Simulation summary

the aqueous cleavage of the Sn-O bond of Sn(OH)3-OIn(OH)2(H2O) (a cluster model of an oxide of In, Ga, Zn or Sn, such as IGZO or ITO) by HF with H3O⁺ (3 further explicit waters, etchant at 1 mol/L, its parts already together, a path on which the metal first binds the new group) was studied in ωB97M-V/C-PCM//B3LYP-D4 (remark: this method missed its lab check; the change with temperature is unreliable; the metal has fewer neighbors than in many solids, so may react far more easily than its film; the metal may hold too few waters; ωB97M-V's barriers on metals are below measured ones; forms with a further bridge, which can be much lower, were left out), where its log10 of the per-bond transition state theory rate in s⁻¹ at 80 °C with 1 M preformed etchant complex equals 6.0.
Within ωB97M-V/C-PCM//B3LYP-D4, the aqueous cleavage of the Zr-N bond of Zr(OH)3-NH2 (a cluster model of the oxidised surface of a nitride of Zr) by F⁻ (3 further explicit waters, etchant at 1 mol/L, a path on which the metal first binds the new group) (remark: this method missed its lab check; the change with temperature is unreliable; the metal has fewer neighbors than in many solids, so may react far more easily than its film; the metal may hold too few waters; ωB97M-V's barriers on metals are below measured ones) is found to have a log₁₀(k_TST/s⁻¹) per bond (80 °C, [etchant] = 1 M) of 5.6.
F⁻-induced Ti–N scission under aqueous conditions in the Ti(OH)3-NHTi(OH)3 cluster model of an oxidized titanium nitride surface (3 further explicit waters, etchant at 1 mol/L, a path on which the metal first binds the new group) was studied in PBE0-D3(BJ)/SMD//B3LYP-D4 (remark: this method missed its lab check; the change with temperature is unreliable; the metal has fewer neighbors than in many solids, so may react far more easily than its film; the metal may hold too few waters; ωB97M-V's barriers on metals are below measured ones; forms with a further bridge, which can be much lower, were left out), where its log₁₀(k_TST/s⁻¹) per bond (80 °C, [etchant] = 1 M) equals 9.6.
Within r2SCAN-D4/SMD//B3LYP-D4, the reaction in which HO2⁻ in water oxidizes the silicon–silicon bond of the Si model cluster Si(SiH3)2(OH)-SiH3 (1 further explicit water, etchant at 1 mol/L, multistep oxidation) (remark: this method missed its lab check; the change with temperature is unreliable; with so few waters the separated reactants lie too high, so the etchant seems too reactive) is found to have a log₁₀(k_TST/s⁻¹) per bond (80 °C, [etchant] = 1 M) of 8.1.
Within r2SCAN-D4/SMD//B3LYP-D4, Ga-O bond breaking by HF2⁻(aq) in Ga2O3 modeled as a Ga(OH)2(H2O)-OGa(OH)2(H2O) cluster (3 further explicit waters, etchant at 1 mol/L, a path on which the metal first binds the new group) (remark: this method missed its lab check; the change with temperature is unreliable; rough, as its top isn't a saddle; the metal has fewer neighbors than in many solids, so may react far more easily than its film; the metal may hold too few waters; ωB97M-V's barriers on metals are below measured ones; forms with a further bridge, which can be much lower, were left out) is found to have a log₁₀(k_TST/s⁻¹) per bond (80 °C, [etchant] = 1 M) of 9.7.
Within ωB97M-V/C-PCM//B3LYP-D4, the oxidative attack of Br2 on the Ge–Si bond of the Ge(SiH3)(OH)2–SiH3 cluster model of SiGe in water (3 further explicit waters, etchant at 1 mol/L, one-step oxidation) (remark: this method missed its lab check; the change with temperature is unreliable; ωB97M-V's barriers for Ge and SiGe are far above those from measured etch rates) is found to have a log₁₀(k_TST/s⁻¹) per bond (80 °C, [etchant] = 1 M) of -1.8.
Within r2SCAN-D4/SMD//B3LYP-D4, Si-O bond breaking by acid hydrolysis (H3O⁺, aqueous) in the Si(OH)3-OSiH3 cluster model of SiO2 (no further explicit waters, etchant at 1 mol/L, associative path) (remark: this method missed its lab check; the change with temperature is unreliable; with so few waters the separated reactants lie too high, so the etchant seems too reactive) is found to have a log₁₀(k_TST/s⁻¹) per bond (80 °C, [etchant] = 1 M) of 0.1 and a log₁₀(k_TST/s⁻¹) per bond (160 °C, [etchant] = 1 M) of 1.5.
the Si-O bond-breaking step in wet etching of low-k SiCOH (modeled by the Si(CH3)3-OSiH3 cluster) by H2SO4 in water (3 further explicit waters, etchant at 1 mol/L, its parts already together, direct path with no adduct) was studied in LC-ωPBE-D3(BJ)/SMD//B3LYP-D4 (remark: this method missed its lab check; the change with temperature is unreliable), where its log10 of the per-bond transition state theory rate in s⁻¹ at 80 °C with 1 M preformed etchant complex equals -2.2 and its log10 of the per-bond transition state theory rate in s⁻¹ at 160 °C with 1 M preformed etchant complex equals -0.9.
the splitting of the Ge–Ge bond of the SiGe model cluster Ge(GeH3)(SiH3)(OH)-GeH3 in water with OH⁻ as the etching species (3 further explicit waters, etchant at 1 mol/L, associative path) was studied in PBE0-D3(BJ)/SMD//B3LYP-D4 (remark: this method missed its lab check; the change with temperature is unreliable; ωB97M-V's barriers for Ge and SiGe are far above those from measured etch rates), where its log₁₀(k_TST/s⁻¹) per bond (80 °C, [etchant] = 1 M) equals -0.7.
the aqueous reaction in which the HO2⁻ anion oxidizes the germanium–silicon bond of the SiGe model cluster Ge(GeH3)2(OH)-SiH3 (3 further explicit waters, etchant at 1 mol/L, multistep oxidation) was studied in LC-ωPBE-D3(BJ)/SMD//B3LYP-D4 (remark: this method missed its lab check; the change with temperature is unreliable; a lower path may exist; ωB97M-V's barriers for Ge and SiGe are far above those from measured etch rates), where its log₁₀(k_TST/s⁻¹) per bond (80 °C, [etchant] = 1 M) equals 3.3.
Within LC-ωPBE-D3(BJ)/SMD//B3LYP-D4, the Si(NH2)2(OH)-N(SiH3)2 + H2O reaction in aqueous solution (Si–N cleavage, silicon nitride cluster model) (3 further explicit waters, in pure water, associative path) (remark: this method missed its lab check; the change with temperature is unreliable; probably overstates the barrier, as another protonated group would leave first; ωB97M-V's Si-N barriers are far below those from measured etch rates) is found to have a log10 of the reaction rate per bond in 1/s from the Eyring equation for pure water at 80 °C of 1.0 and a log10 of the reaction rate per bond in 1/s from the Eyring equation for pure water at 160 °C of 2.9.
the aqueous oxidation of the Si-H bond of Si(OSiH3)3-H (a cluster model of silicon's native oxide) by H2O2 with HF (3 further explicit waters, etchant at 1 mol/L, its parts already together, multistep oxidation) was studied in PBE0-D3(BJ)/SMD//B3LYP-D4 (remark: this method missed its lab check; the change with temperature is unreliable), where its log10 of the per-bond transition state theory rate in s⁻¹ at 80 °C with 1 M preformed etchant complex equals -4.1.
oxidative attack of HO2⁻ on the Ge–H bond of the germanium model cluster GeH(GeH3)2-H in water (2 further explicit waters, etchant at 1 mol/L, one-step oxidation) was studied in PBE0-D3(BJ)/SMD//B3LYP-D4 (remark: this method missed its lab check; the change with temperature is unreliable; B3LYP-D4 and ωB97M-V disagree, so the saddle may be misplaced; ωB97M-V's barriers for Ge and SiGe are far above those from measured etch rates), where its log₁₀(k_TST/s⁻¹) per bond (80 °C, [etchant] = 1 M) equals -5.5.
Within ωB97M-V/C-PCM//B3LYP-D4, the aqueous oxidation of the Si-C bond of Si(OSiH3)3-CH3 (a cluster model of a low-k organosilicate) by HO2⁻ (3 further explicit waters, etchant at 1 mol/L, multistep oxidation) (remark: this method missed its lab check; the change with temperature is unreliable; probably too high, as this functional overestimates saddles with a long O-O bond) is found to have a log₁₀(k_TST/s⁻¹) per bond (80 °C, [etchant] = 1 M) of -5.9.
the wet-etch step in which HF in water breaks the Ge-O bond of GeF3-OSiH3 (cluster model of the oxide formed on SiGe) (3 further explicit waters, etchant at 1 mol/L, associative path) was studied in PBE0-D3(BJ)/SMD//B3LYP-D4 (remark: this method missed its lab check; the change with temperature is unreliable), where its log₁₀(k_TST/s⁻¹) per bond (80 °C, [etchant] = 1 M) equals 6.3.
Si–N bond cleavage in the silicon oxynitride cluster model Si(NHSiH3)(OSiH3)(OH)-NHSiH3 by HF2⁻ in aqueous solution (3 further explicit waters, etchant at 1 mol/L, associative path) was studied in r2SCAN-D4/SMD//B3LYP-D4 (remark: this method missed its lab check; the change with temperature is unreliable; ωB97M-V's Si-N barriers are far below those from measured etch rates), where its log₁₀(k_TST/s⁻¹) per bond (80 °C, [etchant] = 1 M) equals 5.0.